DFT results

When F on O's site next to Fe on Ga's site in beta-Ga2O3 [C2/m] (charge +1, spin 5/2, on the O site with 3 Ga at a mean 1.91 Å and the Ga site with 6 O at a mean 2.00 Å, about C1 symmetry, nucleus: Ga with 4 O at 1.83 to 1.86 Å, 3.35 Å from the atom with the most spin) is calculated with r2SCAN on HSE06 geometries (remark: the isotropic part lacks core polarization; in a test radical the isotropic part was over 25% off the all-electron value), the isotropic ⁶⁹Ga hyperfine coupling a is 8.25 MHz and the axial ⁶⁹Ga hyperfine coupling b (A∥ = a + 2b) is 0.93 MHz. We ran r2SCAN on HSE06 geometries on an As atom occupying a N lattice site neighboring a F atom occupying a N lattice site (As$_{N}$–F$_{N}$) in wurtzite GaN (charge +1, spin 1/2, about C1 symmetry, nucleus: Ga with 4 N at 1.94 to 1.96 Å, 3.15 Å from the atom with the most spin) (remark: this charge is never the stable one; the isotropic part lacks core polarization; in a test radical the isotropic part was over 25% off the all-electron value) and found that its isotropic ⁶⁹Ga hyperfine coupling a is 49.8 MHz and its axial ⁶⁹Ga hyperfine coupling b (A∥ = a + 2b) is 3.29 MHz. When a Ga atom occupying a Zr lattice site neighboring an O vacancy (Ga$_{Zr}$–V$_{O}$) in m-ZrO$_{2}$ (charge +2, spin 1/2, on the O site with 3 Zr at a mean 2.09 Å, about C1 symmetry, nucleus: Ga with 5 O at 1.92 to 2.03 Å, part of the defect, 1.97 Å from the atom with the most spin) is calculated with DD-PBE0 on HSE06 geometries (remark: the isotropic part lacks core polarization), the isotropic ⁶⁹Ga hyperfine coupling a is -79.8 MHz and the axial ⁶⁹Ga hyperfine coupling b (A∥ = a + 2b) is 0.74 MHz. We ran r2SCAN on HSE06 geometries on a Zn atom occupying a Ga lattice site neighboring H in an interstitial position (Zn$_{Ga}$–H$_{i}$) in zinc-blende GaP [F-43m, #216] (charge -1, spin 1/2, about Cs symmetry, nucleus: Ga with 4 P at 2.37 to 2.58 Å, with the most spin) (remark: this charge is never the stable one; the isotropic part lacks core polarization; in a test radical the isotropic part was over 25% off the all-electron value) and found that its isotropic ⁶⁹Ga hyperfine coupling a is 1617 MHz and its axial ⁶⁹Ga hyperfine coupling b (A∥ = a + 2b) is 58.8 MHz. When a Ga atom occupying a Si lattice site neighboring a Mg atom occupying a Si lattice site (Ga$_{Si}$–Mg$_{Si}$) in alpha-quartz SiO$_{2}$ [P3$_{2}$21, #154] (charge 0, spin 1/2, about C1 symmetry, nucleus: Ga with 4 O at 1.74 to 2.21 Å, part of the defect, 3.55 Å from the atom with the most spin) is calculated with DD-PBE0 on HSE06 geometries (remark: the isotropic part lacks core polarization), the isotropic ⁶⁹Ga hyperfine coupling a is -0.34 MHz and the axial ⁶⁹Ga hyperfine coupling b (A∥ = a + 2b) is 0.34 MHz. When Ir on Ga's site in InGaZnO4 [P2/m] (Ga and Zn ordered in rows, charge 0, spin 1, about Cs symmetry, nucleus: Ga with 5 O at 1.91 to 2.04 Å, 3.12 Å from the atom with the most spin) is calculated with PBEsol on HSE06 geometries (remark: the isotropic part lacks core polarization), the isotropic ⁶⁹Ga hyperfine coupling a is -19.9 MHz and the axial ⁶⁹Ga hyperfine coupling b (A∥ = a + 2b) is 0.34 MHz. We ran DFT-HSE06 on a Ga atom occupying a Mg lattice site (Ga$_{Mg}$) in rock-salt MgO (charge 0, spin 1/2, about Oh symmetry, nucleus: Ga with 6 O at 2.16 to 2.19 Å, part of the defect and with the most spin) (remark: this charge is never the stable one; the isotropic part lacks core polarization) and found that its isotropic ⁶⁹Ga hyperfine coupling a is 8206 MHz and its axial ⁶⁹Ga hyperfine coupling b (A∥ = a + 2b) is 0.00 MHz. When an O atom occupying an As lattice site neighboring H in an interstitial position (O$_{As}$–H$_{i}$) in zinc-blende GaAs [F-43m, #216] (charge +1, spin 1/2, about Cs symmetry, nucleus: Ga with 4 As at 2.45 Å, 3.93 Å from the atom with the most spin, mean of 2 alike) is calculated with DD-PBE0 on HSE06 geometries (remark: this charge is never the stable one; the isotropic part lacks core polarization), the isotropic ⁶⁹Ga hyperfine coupling a is 74.3 MHz and the axial ⁶⁹Ga hyperfine coupling b (A∥ = a + 2b) is 5.45 MHz. When a F atom occupying an O lattice site neighboring a Ga atom occupying an Al lattice site (F$_{O}$–Ga$_{Al}$) in α-Al$_{2}$O$_{3}$ (charge 0, spin 1/2, about C1 symmetry, nucleus: Ga with 5 O at 1.93 to 2.25 Å, part of the defect and with the most spin) is calculated with DFT-HSE06 (remark: this charge is never the stable one; the isotropic part lacks core polarization), the isotropic ⁶⁹Ga hyperfine coupling a is 7470 MHz and the axial ⁶⁹Ga hyperfine coupling b (A∥ = a + 2b) is 54.3 MHz. We ran DD-PBE0 on HSE06 geometries on a Ga atom occupying a Hf lattice site neighboring a N atom occupying an O lattice site (Ga$_{Hf}$–N$_{O}$) in ordered Hf$_{0.5}$Zr$_{0.5}$O$_{2}$ [Pc, #7] (polar orthorhombic phase, Hf and Zr in alternate (001) planes, charge +1, spin 1/2, on the O site with 2 Hf and 1 Zr at a mean 2.11 Å, about C1 symmetry, nucleus: Ga with 4 O at 1.86 to 2.15 Å and 1 N at 1.92 Å, part of the defect, 1.92 Å from the atom with the most spin) (remark: the isotropic part lacks core polarization) and found that its isotropic ⁶⁹Ga hyperfine coupling a is -156 MHz and its axial ⁶⁹Ga hyperfine coupling b (A∥ = a + 2b) is 3.06 MHz.